First-principles data

HISS gives zircon lutetium orthovanadate a highest Γ-point phonon frequency of the simulation cell of 978.1 1/cm.